crystal	symmetry	system	functional	result
orthorhombic titanium vanadium silicide Ti₂VSi₃	Amm2, no. 38	(100) biaxial strain, ε = +0.8%	r2SCAN	lowest optical phonon at the zone centre (negative if imaginary) 154.8 cm⁻¹
rhombohedral strontium nickel oxide Sr₃NiO₄	R3̄c, no. 167	-	r2SCAN	formation energy -2.46 eV per atom